Simulation summary

[r2SCAN+rVV10] KBaCaYTe4 (P2/m): ΔH_f = -1.8 eV per atom
[r2SCAN meta-GGA] Zr16Cd5Ga5N8 (P-6m2): rigidity modulus = 79 GPa, elastic modulus (E) = 198 GPa
[r2SCAN meta-GGA] tetragonal MnNdGe (P4/nmm, tetragonal): bulk elastic modulus = 76 GPa
[r2SCAN meta-GGA] Sr10GaGe5 (I422): magnetization M = 0.1 μB/atom
[r2SCAN meta-GGA] NiGeAs (Pmn21), (100) surface, no spin: electron work function = 4.7 eV
[r2SCAN meta-GGA] tetragonal AlPdRuSi (P4/mmm, tetragonal): bulk elastic modulus = 167 GPa
[r2SCAN meta-GGA] orthorhombic AlThBaP3 (Cmcm, orthorhombic): calculated density = 4.98 g/cc, signed distance to the hull of all other phases (positive above) = 25 meV per atom, cohesive energy (E_coh) = 4.92 eV per atom
[r2SCAN meta-GGA] monoclinic V5Nb5K6O28 (Cm, monoclinic): rigidity modulus = 24 GPa, elastic modulus (E) = 61 GPa
[r2SCAN meta-GGA] Cu2SbS (P-3m1): ΔH_f = 0.0 eV per atom
[r2SCAN meta-GGA] orthorhombic BeW4B4 (Amm2, orthorhombic): magnetization M = 0.0 μB/atom
[r2SCAN meta-GGA] monoclinic Zr4Mg3N7(20-3) surface (C2/m, monoclinic): surface energy γ = 1.4 J m⁻²
[r2SCAN meta-GGA] MnSc8In22TcS48 (R3): cell volume per atom = 22 Å³ per atom
[r2SCAN+U] tetragonal CuCaF4 (I4/mcm, tetragonal): magnetization M = 0.0 μB/atom
[r2SCAN meta-GGA] cubic BiAgNb6 (Pm-3, cubic): calculated density = 9.78 g/cc, signed distance to the hull of all other phases (positive above) = 156 meV per atom, cohesive energy (E_coh) = 5.34 eV per atom, DOS at the Fermi level = 1.37 per eV per atom
[r2SCAN+rVV10] orthorhombic AlIn2Mg3P3Se2S (Pmc21, orthorhombic): ΔH_f = -1.0 eV per atom
[r2SCAN0] tetragonal Bi8Ag7CsF32 (P4/mmm, tetragonal): cell volume per atom = 16 Å³ per atom
[r2SCAN+rVV10] monoclinic MoO2 (P21/c, monoclinic): calculated band-gap energy = 0.0 eV
[r2SCAN+rVV10] dhcp La (P63/mmc): bulk elastic modulus = 23 GPa; vs expt.: bulk modulus 27.9 GPa (dhcp, 300 K)
[r2SCAN meta-GGA] monoclinic LaCa3H9 (Cm, monoclinic): calculated density = 2.68 g/cc, signed distance to the hull of all other phases (positive above) = 35 meV per atom, cohesive energy (E_coh) = 3.05 eV per atom
[r2SCAN, against HSE06's band edges] tetragonal Ga2MgTe4 (I-4, tetragonal), hydrogen in an interstitial position (H_i): donor level below the CBM = 1.02 eV, acceptor energy level E_A measured from the top of the valence band = 1.24 eV, deepest defect level measured from the nearest band edge = 1.02 eV, ΔE_form(H_i, q = +1) at the VBM = 0.63 eV
[r2SCAN meta-GGA] PrCoSi (P4/nmm): calculated density = 6.47 g/cc, signed distance to the hull of all other phases (positive above) = -62 meV per atom, DOS at the Fermi level = 0.31 per eV per atom
[r2SCAN meta-GGA] tetragonal GeO2 (I41/amd, tetragonal): ΔH_f = -1.7 eV per atom; vs expt.: GeO2 (hexagonal, P3121): formation enthalpy -551 kJ/mol (298 K)
[r2SCAN meta-GGA] LiMg11Zn4Te16 (I-42m): calculated density = 4.14 g/cc, signed distance to the hull of all other phases (positive above) = 46 meV per atom, cohesive energy (E_coh) = 2.84 eV per atom, DOS at the Fermi level = 0.33 per eV per atom
[r2SCAN+rVV10] monoclinic SnCdCu2Se3S (Cm, monoclinic): elongation of the Wulff shape = 1, particle flatness (Wulff model) = 1.38, area fraction of the dominant facet family in the Wulff shape = 24 %, Wulff-shape surface energy Σγ_hkl A_hkl/ΣA_hkl = 0.55 J m⁻², E_f of a 5 nm nanoparticle = -0.354 eV per atom, Wulff shape sphericity Ψ = 0.93
[r2SCAN+rVV10] tetragonal LiSbN2 (I41/amd, tetragonal): rigidity modulus = 100 GPa, elastic modulus (E) = 243 GPa
[r2SCAN meta-GGA] orthorhombic WTa3(010) surface (Immm, orthorhombic): surface energy γ = 2.8 J m⁻²
[r2SCAN+rVV10] orthorhombic Sn3MnO8 (Pmmm, orthorhombic): rigidity modulus = 103 GPa, elastic modulus (E) = 267 GPa
[r2SCAN, harmonic] tetragonal PaPrO4 (I41/amd, tetragonal): min ω_opt(Γ) (r2SCAN, < 0 if imaginary) = 69 cm^-1, frequency of the top phonon branch at Γ at the r2SCAN level, ignoring LO-TO splitting = 632 cm^-1, lowest cell-doubling phonon frequency (r2SCAN, negative if imaginary) = 63 cm^-1, frequency of the most unstable phonon mode from r2SCAN (negative, or 0 if all modes are stable) = 0 cm^-1, phonon cutoff frequency from r2SCAN = 632 cm^-1, ⟨ω_ph⟩ (r2SCAN) = 313 cm^-1
[r2SCAN meta-GGA] monoclinic Hf6C5O(131) surface (C2/m, monoclinic): surface energy γ = 1.8 J m⁻²
[r2SCAN meta-GGA] hexagonal Mo2Nb3Si3C(11-20) surface (P63/mcm, hexagonal): surface energy γ = 2.4 J m⁻²
[GGA-PBEsol] orthorhombic NiCaSi2(100) surface (Cmcm, orthorhombic), spin-unpolarized: surface energy γ = 1.3 J m⁻²
[r2SCAN+rVV10] tetragonal MnAg2Na4Cl8 (P4/nmm, tetragonal): calculated band-gap energy = 2.7 eV